DFT results

With LDA, we obtain for a neutral Sb-site vacancy in Al₂AsSb in R3m (28-atom cell) (remark: doubtful) a net μ_spin per cell of 0.001 Bohr magnetons and a largest on-site spin moment of 0.000 Bohr magnetons.
With PBE, we obtain for C incorporated on the N sublattice (site 1 of 3) in BaSi₆N₈ in Imm2 (6.25% C) a net μ_spin per cell of 0.999 Bohr magnetons and a largest on-site spin moment of 0.279 Bohr magnetons.
Calculations on Au substituting for Mg in MgLu2S4 in I41/amd (1 in 4) with HSEsol (remark: doubtful) yield a net μ_spin per cell of 1 Bohr magnetons.
Calculations on a neutral In-site vacancy in InGa₂AlO₆ in R3 (40-atom cell) with PBE+D3(BJ) yield a net μ_spin per cell of 2.999 Bohr magnetons and a largest on-site spin moment of 0.410 Bohr magnetons.
Calculations on F incorporated on the O sublattice (next to 4 Mg and 2 Zn) in Mg₅ZnO₆ in C2/m (1 in 12) with PBEsol (remark: doubtful) yield a net μ_spin per cell of 0.105 Bohr magnetons and a largest on-site spin moment of 0.009 Bohr magnetons.
With PBE, we obtain for a neutral Si-site vacancy (site 2 of 3) in SiO₂ in C2 (24-atom cell) a net μ_spin per cell of 4.001 Bohr magnetons and a largest on-site spin moment of 0.691 Bohr magnetons.
Calculations on N incorporated on the O sublattice (site 2 of 10) in Ta₃VO₁₀ in Pm (10% N) with PBE yield a net μ_spin per cell of 1 Bohr magnetons and a largest on-site spin moment of 0.569 Bohr magnetons.
With RPBE, we obtain for a neutral N-site vacancy (site 3 of 3) in In₂Ga₂N₃As in Pm (32-atom cell) (remark: doubtful) a net μ_spin per cell of 0.154 Bohr magnetons and a largest on-site spin moment of 0.021 Bohr magnetons.
With LDA, we obtain for Al substituting for Cd (next to 4 Se) in Cd4Se3Te in Pmm2 (25% Al) (remark: doubtful) a net μ_spin per cell of 0.098 Bohr magnetons and a largest on-site spin moment of 0.019 Bohr magnetons.
With PBE, we obtain for Zn incorporated on the Lu sublattice in LuAlO₃ in R3m (1 in 7) (remark: doubtful) a net μ_spin per cell of 1 Bohr magnetons.
Calculations on a neutral Al-site vacancy (site 3 of 5) in InAl₅As₆ in P3m1 (48-atom cell) with LDA (remark: doubtful: the moment doesn't fit the electron count, so bands are partly filled on this k-mesh) yield a net μ_spin per cell of 0.758 Bohr magnetons and a largest on-site spin moment of 0.264 Bohr magnetons.
With PBE, we obtain for C incorporated on the N sublattice (site 2 of 2) in NaAgN₂O₄ in Cm (12.5% C) a net μ_spin per cell of 1 Bohr magnetons and a largest on-site spin moment of 0.261 Bohr magnetons.
Calculations on Ba incorporated on the La sublattice in KLaTi₂O₆ in P4/mmm (1 in 4) with WC (remark: doubtful) yield a net μ_spin per cell of 0.492 Bohr magnetons and a largest on-site spin moment of 0.030 Bohr magnetons.
With PBEsol+U, we obtain for a neutral Ti-site vacancy (site 2 of 3) in ZrTi₃O₈ in Pm (24-atom cell) a net μ_spin per cell of 2 Bohr magnetons.
With r²SCAN+rVV10, we obtain for a neutral Ga vacancy in GaAl2BN4 in Pm (32-atom cell) a net μ_spin per cell of 2.999 Bohr magnetons and a largest on-site spin moment of 0.564 Bohr magnetons.
With PBEsol, we obtain for a neutral N-site vacancy (site 2 of 6) in Ga₂AlN₃ in P3m1 (48-atom cell) (remark: doubtful) a net μ_spin per cell of 0.250 Bohr magnetons and a largest on-site spin moment of 0.015 Bohr magnetons.
Calculations on Zr incorporated on the Nb sublattice in Li₂TaNbO₆ in R3 (1 in 4) with PBE (remark: doubtful) yield a net μ_spin per cell of 0.999 Bohr magnetons and a largest on-site spin moment of 0.101 Bohr magnetons.
With HSE06, we obtain for N incorporated on the O sublattice (next to 1 Cr and 2 Nb) in CrNbO₄ in I4̄m2 (25% N) a net μ_spin per cell of 2 Bohr magnetons and a largest on-site spin moment of 2.296 Bohr magnetons.
Calculations on a neutral Bi-site vacancy in ScBiAl₂O₆ in R3 (40-atom cell) with r2SCAN (remark: doubtful) yield a net μ_spin per cell of 0.004 Bohr magnetons and a largest on-site spin moment of 0.000 Bohr magnetons.
With LAK, we obtain for Hg substituting for Al in CsAlO2 in Fd-3m (1 in 8) a net μ_spin per cell of 1 Bohr magnetons and a largest on-site spin moment of 0.207 Bohr magnetons.
With revTPSS, we obtain for Sb substituting for W in WMoSe4 in P-3m1 (1 in 6) (remark: doubtful) a net μ_spin per cell of 0.063 Bohr magnetons and a largest on-site spin moment of 0.025 Bohr magnetons.
Calculations on a neutral native Sc interstitial in half-Heusler ScNiSb (24-atom cell) with r2SCAN (remark: doubtful: the moment doesn't fit the electron count, so bands are partly filled on this k-mesh) yield a net μ_spin per cell of 1.726 Bohr magnetons and a largest on-site spin moment of 0.516 Bohr magnetons.
Calculations on a neutral La-site vacancy (site 1 of 5) in La₅YO₉ in Cm (45-atom cell) with PBE yield a net μ_spin per cell of 2.998 Bohr magnetons and a largest on-site spin moment of 0.461 Bohr magnetons.
With PBE+D3(BJ), we obtain for Pb incorporated on the Ga sublattice (next to 1 Ga and 3 Se) in InGa₃Se₂S₂ in P3m1 (1 in 12) (remark: doubtful: the moment doesn't fit the electron count, so bands are partly filled on this k-mesh) a net μ_spin per cell of 0.556 Bohr magnetons and a largest on-site spin moment of 0.111 Bohr magnetons.
Calculations on neutral Zn on the Ga site in CdZnGa₄O₈ in F4̄3m (28-atom cell) with LDA yield a net μ_spin per cell of 0.998 Bohr magnetons and a largest on-site spin moment of 0.160 Bohr magnetons.
Calculations on Au incorporated on the Zn sublattice in ZnCl₂ in I4̄2d (1 in 10) with PBEsol yield a net μ_spin per cell of 1 Bohr magnetons and a largest on-site spin moment of 0.393 Bohr magnetons.
With PBEsol, we obtain for La incorporated on the Sr sublattice (12-fold site) in n = 2 Ruddlesden–Popper Sr₃Ti₂O₇ (1 in 6) (remark: doubtful: the moment doesn't fit the electron count, so bands are partly filled on this k-mesh) a net μ_spin per cell of 0.691 Bohr magnetons and a largest on-site spin moment of 0.147 Bohr magnetons.
With PBEsol, we obtain for Pb incorporated on the Al sublattice (site 2 of 5) in YAl₅N₆ in P3m1 (1 in 15) a net μ_spin per cell of 0.995 Bohr magnetons and a largest on-site spin moment of 0.174 Bohr magnetons.
Calculations on As incorporated on the S sublattice (site 3 of 3) in Cd₄S₃Se in P3m1 (1 in 12) with AM05 (remark: doubtful: the moment doesn't fit the electron count, so bands are partly filled on this k-mesh) yield a net μ_spin per cell of 0.555 Bohr magnetons and a largest on-site spin moment of 0.223 Bohr magnetons.
Calculations on Bi substituting for Te (site 2 of 2) in Mg4S3Te in Pm (1 in 4) with r2SCAN (remark: doubtful) yield a net μ_spin per cell of 0.333 Bohr magnetons and a largest on-site spin moment of 0.087 Bohr magnetons.
With PBEsol, we obtain for N substituting for O (next to 3 Ga) in GaAlO3 in Cm (16.7% N) a net μ_spin per cell of 1 Bohr magnetons and a largest on-site spin moment of 0.548 Bohr magnetons.
With PBEsol, we obtain for neutral P on the Al site (site 3 of 4) in In₂Al₄NP₅ in P1 (24-atom cell) a net μ_spin per cell of 0.001 Bohr magnetons and a largest on-site spin moment of 0.000 Bohr magnetons.